Simulation summary

Compound & System & Functional & Remark & ¹⁷O quadrupolar coupling constant C_Q [MHz] \\
\hline
amorphous phase of InGaZnO$_4$ (270 K/ps quench) & O atom (bonded to 2 In, 1 Ga and 1 Zn; 2.53 Å from the defect) at an O vacancy holding two H (charge +2; as one H on metal and a hydroxyl; the missing O was bonded to 2 In and 2 Ga; nearest metals Ga at 1.8 Å, In at 2.0 Å, Ga at 2.4 Å, In at 2.6 Å and In at 3.7 Å) & HSE06 on r2SCAN geometries & such values missed their lab check; a learned potential made the glass & 4.55 \\